DFT results

[Boltzmann equation in r2SCAN] LiNbTeSe (space group P63mc, No. 186), temperature: 300: κ_l,avg (300 K, phonon BTE, r2SCAN) = 6.00 W/mK, smallest principal value of the lattice thermal conductivity tensor at 300 K calculated with the r²SCAN functional = 1.51 W/mK, lattice thermal conductivity anisotropy κ_max/κ_min at 300 K (r2SCAN) = 5.5, average frequency-normalised phonon broadening at 300 K at the r2SCAN level = 2.4 %, Wigner coherence term as a fraction of the total lattice thermal conductivity at 300 K (r2SCAN, Boltzmann transport) = 1.21 %
[Boltzmann equation in r2SCAN+rVV10] ErOCl (space group R-3m, No. 166), temperature: 300: κ_l,avg (300 K, phonon BTE, r2SCAN) = 13.55 W/mK, κ_lat along the lowest-conductivity axis (T = 300 K, BTE, r²SCAN) = 1.41 W/mK, lattice thermal conductivity anisotropy κ_max/κ_min at 300 K (dispersion-corrected r2SCAN) = 13.9, mean fractional phonon linewidth ⟨Γ/ω⟩ at T = 300 K from vdW-corrected r²SCAN = 1.0 %, Wigner coherence term as a fraction of the total lattice thermal conductivity at 300 K (r2SCAN, Boltzmann transport) = 0.00 %
[Boltzmann equation in r2SCAN+rVV10] ZnBeSe2 (space group I-42d, No. 122), temperature: 300: κ_l,avg (300 K, phonon BTE, r2SCAN) = 18.61 W/mK, lowest directional κ_L at 300 K (r2SCAN+vdW) = 18.2 W/mK, κ_L,max/κ_L,min at 300 K (r2SCAN, BTE) = 1.03, mean relative phonon linewidth at 300 K (BTE, r2SCAN) = 0.50 %, Wigner coherence term as a fraction of the total lattice thermal conductivity at 300 K (r2SCAN, Boltzmann transport) = 0.92 %
[Boltzmann equation in r2SCAN] AuGaO2 (space group R-3m), temperature: 300, grain: 50: κ_l,avg (300 K, phonon BTE, r2SCAN) = 22.77 W/mK, κ_lat along the lowest-conductivity axis (T = 300 K, BTE, r²SCAN) = 20.15 W/mK, κ_L,max/κ_L,min at 300 K (r2SCAN, BTE) = 1.39, mean relative phonon linewidth at 300 K (BTE, r2SCAN) = 1.39 %, Wigner coherence term as a fraction of the total lattice thermal conductivity at 300 K (r2SCAN, Boltzmann transport) = 0.71 %, r2SCAN orientationally averaged lattice thermal conductivity κ_lat for 50 nm grains at 300 K = 10.5 W/mK
[Boltzmann equation in r2SCAN] ZnTeO4 (space group Cmmm, No. 65), temperature: 300: κ_l,avg (300 K, phonon BTE, r2SCAN) = 14.64 W/mK, κ_lat along the lowest-conductivity axis (T = 300 K, BTE, r²SCAN) = 4.97 W/mK, κ_L,max/κ_L,min at 300 K (r2SCAN, BTE) = 4.57, mean relative phonon linewidth at 300 K (BTE, r2SCAN) = 2.14 %, Wigner coherence term as a fraction of the total lattice thermal conductivity at 300 K (r2SCAN, Boltzmann transport) = 2.23 %
[Boltzmann equation in r2SCAN] VO (space group Pmmn, No. 59), temperature: 300, grain: 20 (remark: without scattering by spins): κ_l,avg (300 K, phonon BTE, r2SCAN) = 48.05 W/mK, κ_lat along the lowest-conductivity axis (T = 300 K, BTE, r²SCAN) = 37.41 W/mK, κ_L,max/κ_L,min at 300 K (r2SCAN, BTE) = 1.54, r2SCAN orientationally averaged lattice thermal conductivity κ_lat for 20 nm grains at 300 K = 15.2 W/mK
[Boltzmann equation in r2SCAN] Ge3SiO8 (space group Cmmm), temperature: 300: κ_l,avg (300 K, phonon BTE, r2SCAN) = 39.35 W/mK, smallest principal value of the lattice thermal conductivity tensor at 300 K calculated with the r²SCAN functional = 33.5 W/mK, κ_L,max/κ_L,min at 300 K (r2SCAN, BTE) = 1.42, mean relative phonon linewidth at 300 K (BTE, r2SCAN) = 0.78 %, Wigner coherence term as a fraction of the total lattice thermal conductivity at 300 K (r2SCAN, Boltzmann transport) = 1.21 %
[Boltzmann equation in r2SCAN] GaB4N5 (space group I-4m2), temperature: 300, grain: 20: κ_l,avg (300 K, phonon BTE, r2SCAN) = 179.46 W/mK, κ_lat along the lowest-conductivity axis (T = 300 K, BTE, r²SCAN) = 83.05 W/mK, κ_L,max/κ_L,min at 300 K (r2SCAN, BTE) = 2.74, mean relative phonon linewidth at 300 K (BTE, r2SCAN) = 0.15 %, Wigner coherence term as a fraction of the total lattice thermal conductivity at 300 K (r2SCAN, Boltzmann transport) = 0.15 %, r2SCAN orientationally averaged lattice thermal conductivity κ_lat for 20 nm grains at 300 K = 28.8 W/mK
[Boltzmann equation in r2SCAN+rVV10] CsRbTlAsTe3 (space group P213), temperature: 300: κ_l,avg (300 K, phonon BTE, r2SCAN) = 0.26 W/mK, κ_lat along the lowest-conductivity axis (T = 300 K, BTE, r²SCAN) = 0.26 W/mK, κ_L,max/κ_L,min at 300 K (r2SCAN, BTE) = 1.00, mean fractional phonon linewidth ⟨Γ/ω⟩ at T = 300 K from vdW-corrected r²SCAN = 5.6 %, relative coherence contribution to the lattice thermal conductivity at 300 K (dispersion-corrected r2SCAN) = 47 %
[Boltzmann equation in r2SCAN] NaGeB3 (space group Pnnm), temperature: 300: κ_l,avg (300 K, phonon BTE, r2SCAN) = 2.69 W/mK, smallest principal value of the lattice thermal conductivity tensor at 300 K calculated with the r²SCAN functional = 1.80 W/mK, κ_L,max/κ_L,min at 300 K (r2SCAN, BTE) = 1.78, mean relative phonon linewidth at 300 K (BTE, r2SCAN) = 5.75 %, Wigner coherence term as a fraction of the total lattice thermal conductivity at 300 K (r2SCAN, Boltzmann transport) = 11.22 %
[Boltzmann equation in r2SCAN+rVV10] CdZnSb2 (space group P212121, No. 19), temperature: 300: κ_l,avg (300 K, phonon BTE, r2SCAN) = 1.12 W/mK, κ_lat along the lowest-conductivity axis (T = 300 K, BTE, r²SCAN) = 0.98 W/mK, κ_L,max/κ_L,min at 300 K (r2SCAN, BTE) = 1.25, mean relative phonon linewidth at 300 K (BTE, r2SCAN) = 5.38 %, Wigner coherence term as a fraction of the total lattice thermal conductivity at 300 K (r2SCAN, Boltzmann transport) = 13.22 %
[Boltzmann equation in r2SCAN] Ca2Y3In3Te8 (space group R-3m, No. 166), temperature: 300: κ_l,avg (300 K, phonon BTE, r2SCAN) = 1.41 W/mK, κ_lat along the lowest-conductivity axis (T = 300 K, BTE, r²SCAN) = 1.40 W/mK, κ_L,max/κ_L,min at 300 K (r2SCAN, BTE) = 1.01, average frequency-normalised phonon broadening at 300 K at the r2SCAN level = 2.5 %, Wigner coherence term as a fraction of the total lattice thermal conductivity at 300 K (r2SCAN, Boltzmann transport) = 13.87 %
[Boltzmann equation in r2SCAN] Ag2MgSiTe4 (space group I-42m, No. 121), temperature: 300: κ_l,avg (300 K, phonon BTE, r2SCAN) = 1.18 W/mK, κ_lat along the lowest-conductivity axis (T = 300 K, BTE, r²SCAN) = 0.94 W/mK, κ_L,max/κ_L,min at 300 K (r2SCAN, BTE) = 1.39, mean relative phonon linewidth at 300 K (BTE, r2SCAN) = 3.89 %, Wigner coherence term as a fraction of the total lattice thermal conductivity at 300 K (r2SCAN, Boltzmann transport) = 7.65 %
[Boltzmann equation in r2SCAN] CuScTe2 (space group P3m1), temperature: 300: κ_l,avg (300 K, phonon BTE, r2SCAN) = 3.67 W/mK, κ_lat along the lowest-conductivity axis (T = 300 K, BTE, r²SCAN) = 3.08 W/mK, κ_L,max/κ_L,min at 300 K (r2SCAN, BTE) = 1.29, mean relative phonon linewidth at 300 K (BTE, r2SCAN) = 2.76 %, Wigner coherence term as a fraction of the total lattice thermal conductivity at 300 K (r2SCAN, Boltzmann transport) = 2.72 %
[Boltzmann equation in r2SCAN] sulvanite-type Cu3TaSe4 (space group P-43m, No. 215), temperature: 300: κ_l,avg (300 K, phonon BTE, r2SCAN) = 5.66 W/mK, κ_lat along the lowest-conductivity axis (T = 300 K, BTE, r²SCAN) = 5.66 W/mK, κ_L,max/κ_L,min at 300 K (r2SCAN, BTE) = 1.00, mean relative phonon linewidth at 300 K (BTE, r2SCAN) = 1.94 %, Wigner coherence term as a fraction of the total lattice thermal conductivity at 300 K (r2SCAN, Boltzmann transport) = 1.65 %
[Boltzmann equation in r2SCAN] CuHg2AlTe4 (space group I-42m, No. 121), temperature: 300: κ_l,avg (300 K, phonon BTE, r2SCAN) = 1.46 W/mK, κ_lat along the lowest-conductivity axis (T = 300 K, BTE, r²SCAN) = 1.02 W/mK, κ_L,max/κ_L,min at 300 K (r2SCAN, BTE) = 1.65, average frequency-normalised phonon broadening at 300 K at the r2SCAN level = 4.1 %, Wigner coherence term as a fraction of the total lattice thermal conductivity at 300 K (r2SCAN, Boltzmann transport) = 5.69 %